First-principles data

At the rev-vdW-DF2 level, NH3/Ru(0001), clean surface (undissociated, 0.99 molecules/nm²) shows a d_min(N_ads-Ru_surf) of 2.20 Å.